DFT results

DFT (PBEsol) predicts that AlGaOSc$_6$ in P4/nmm, no. 129 has a speed of sound (longitudinal, polycrystalline) of 6.328 km/s, a transverse elastic wave velocity in the polycrystal of 3.659 km/s and a Debye temperature from elastic wave velocities of 458.8 K.
PET-OMat-S (machine-learned potential) gives cubic perovskite BaRuO3 in Pm-3m (at 12 GPa) a speed of sound (longitudinal, polycrystalline) of 6.354 km/s, a transverse elastic wave velocity in the polycrystal of 3.316 km/s and a Debye temperature from elastic wave velocities of 477.2 K.
PET-OMAD-S (machine-learned potential) predicts that Al$_4$HfSc in F$\bar{4}$3m, no. 216 has a speed of sound (longitudinal, polycrystalline) of 6.106 km/s, a transverse elastic wave velocity in the polycrystal of 3.750 km/s and a Debye temperature from elastic wave velocities of 476.7 K.
SevenNet-l3i5 (machine-learned potential) predicts that Mn$_4$TiW in F$\bar{4}$3m, no. 216 has a speed of sound (longitudinal, polycrystalline) of 5.188 km/s, a transverse elastic wave velocity in the polycrystal of 2.183 km/s and a Debye temperature from elastic wave velocities of 317.6 K.
PET-OMat-S (machine-learned potential) predicts that OsTa$_3$ in Pm$\bar{3}$n, no. 223 has a speed of sound (longitudinal, polycrystalline) of 4.581 km/s, a transverse elastic wave velocity in the polycrystal of 2.315 km/s and a Debye temperature from elastic wave velocities of 298.7 K.
HSE06 hybrid DFT predicts that ZrCuAl in Imma has a speed of sound (longitudinal, polycrystalline) of 6.070 km/s, a transverse elastic wave velocity in the polycrystal of 3.588 km/s and a Debye temperature from elastic wave velocities of 465.6 K.
EAM (force field) predicts that PdTa$_3$ in Pm$\bar{3}$n, no. 223 has a speed of sound (longitudinal, polycrystalline) of 4.064 km/s, a transverse elastic wave velocity in the polycrystal of 1.813 km/s and a Debye temperature from elastic wave velocities of 230.9 K.
r2SCAN meta-GGA gives UAs in Pm-3m (remark: doubtful) a speed of sound (longitudinal, polycrystalline) of 3.646 km/s, a transverse elastic wave velocity in the polycrystal of 1.819 km/s and a Debye temperature from elastic wave velocities of 216.5 K.
r2SCAN meta-GGA gives VC in P-6m2 a speed of sound (longitudinal, polycrystalline) of 9.442 km/s, a transverse elastic wave velocity in the polycrystal of 5.340 km/s and a Debye temperature from elastic wave velocities of 842.0 K.
r2SCAN meta-GGA predicts that Co$_3$NiSi$_4$Ta$_2$ in C222, no. 21 has a speed of sound (longitudinal, polycrystalline) of 6.310 km/s, a transverse elastic wave velocity in the polycrystal of 3.433 km/s and a Debye temperature from elastic wave velocities of 491.1 K.
PET-OMat-S (machine-learned potential) predicts that GaSb in F$\bar{4}$3m, no. 216 (in the InSb lattice) has a speed of sound (longitudinal, polycrystalline) of 3.181 km/s, a transverse elastic wave velocity in the polycrystal of 2.201 km/s and a Debye temperature from elastic wave velocities of 214.9 K. Measurements on unstrained GaSb (zincblende, F-43m) find a Debye temperature of 266 K (300 K).
PET-OMat-S (machine-learned potential) gives Sn3ZnS4 in Pm-3m a speed of sound (longitudinal, polycrystalline) of 4.287 km/s, a transverse elastic wave velocity in the polycrystal of 2.294 km/s and a Debye temperature from elastic wave velocities of 267.6 K.
MACE-MPA-0 (machine-learned potential) predicts that L12 HfPt3 in Pm-3m has a speed of sound (longitudinal, polycrystalline) of 4.522 km/s, a transverse elastic wave velocity in the polycrystal of 2.360 km/s and a Debye temperature from elastic wave velocities of 310.0 K.
DFT (PBEsol) gives Co$_3$Fe$_2$Ni$_2$Pt in Pmm2, no. 25 a speed of sound (longitudinal, polycrystalline) of 5.801 km/s, a transverse elastic wave velocity in the polycrystal of 3.064 km/s and a Debye temperature from elastic wave velocities of 454.7 K.
CHGNet 0.3.0 (machine-learned potential) predicts that vacancy-ordered double perovskite Cl$_6$Cs$_2$Te in Fm$\bar{3}$m, no. 225 has a speed of sound (longitudinal, polycrystalline) of 1.781 km/s, a transverse elastic wave velocity in the polycrystal of 0.843 km/s and a Debye temperature from elastic wave velocities of 85.90 K.
BEEF-vdW predicts that GeMnRhZr in F$\bar{4}$3m, no. 216 has a speed of sound (longitudinal, polycrystalline) of 5.590 km/s, a transverse elastic wave velocity in the polycrystal of 2.908 km/s and a Debye temperature from elastic wave velocities of 392.8 K.
PET-OMat-S (machine-learned potential) predicts that CaRu$_4$Sb$_{12}$ in Im$\bar{3}$, no. 204 has a speed of sound (longitudinal, polycrystalline) of 4.233 km/s, a transverse elastic wave velocity in the polycrystal of 2.256 km/s and a Debye temperature from elastic wave velocities of 258.8 K.
DFT (PBEsol) predicts that CrHf$_5$N$_6$ in C2/m, no. 12 (remark: not the ground state) has a speed of sound (longitudinal, polycrystalline) of 6.110 km/s, a transverse elastic wave velocity in the polycrystal of 3.472 km/s and a Debye temperature from elastic wave velocities of 516.7 K.
HSE12s predicts that L12-ordered AgCu$_3$ (in the PdCu$_3$ lattice) has a speed of sound (longitudinal, polycrystalline) of 4.617 km/s, a transverse elastic wave velocity in the polycrystal of 2.246 km/s and a Debye temperature from elastic wave velocities of 320.4 K.
PET-OMat-S (machine-learned potential) predicts that Co$_4$Ge$_3$Nb$_4$Si in P$\bar{4}$3m, no. 215 has a speed of sound (longitudinal, polycrystalline) of 6.301 km/s, a transverse elastic wave velocity in the polycrystal of 3.470 km/s and a Debye temperature from elastic wave velocities of 462.4 K.
PET-OMat-S (machine-learned potential) gives In$_4$Ir in Im$\bar{3}$m, no. 229 a speed of sound (longitudinal, polycrystalline) of 3.487 km/s, a transverse elastic wave velocity in the polycrystal of 1.857 km/s and a Debye temperature from elastic wave velocities of 211.1 K.
DFT (PBEsol) predicts that Zr2CrMnCo2 in Cmcm (remark: doubtful) has a speed of sound (longitudinal, polycrystalline) of 5.820 km/s, a transverse elastic wave velocity in the polycrystal of 2.976 km/s and a Debye temperature from elastic wave velocities of 414.1 K.
MACE-MPA-0 (machine-learned potential) gives NiZr$_3$ in Pm$\bar{3}$n, no. 223 a speed of sound (longitudinal, polycrystalline) of 4.122 km/s, a transverse elastic wave velocity in the polycrystal of 1.494 km/s and a Debye temperature from elastic wave velocities of 187.7 K.
DFT (PBEsol) predicts that Co$_4$FeV$_3$ in I4/mmm, no. 139 has a speed of sound (longitudinal, polycrystalline) of 6.896 km/s, a transverse elastic wave velocity in the polycrystal of 3.682 km/s and a Debye temperature from elastic wave velocities of 552.5 K.